DFT results

When TiHfGe2Si2 in C2 is calculated with PET-OMAD-S (machine-learned potential), the polycrystalline shear modulus in the Voigt-Reuss-Hill approximation is 87.35 GPa and the Young's modulus E in the Hill approximation is 212.7 GPa.

We ran EAM (force field) on AlCuCo in P3m1 (remark: doubtful: it relaxed to a cell whose proportions differ from the given one's by over 8%) and found that its polycrystalline shear modulus in the Voigt-Reuss-Hill approximation is 30.17 GPa, its Young's modulus E in the Hill approximation is 80.70 GPa, its C11 is 133.8 GPa, its C12 is 60.80 GPa, its C13 is 49.35 GPa and its C33 is 159.0 GPa.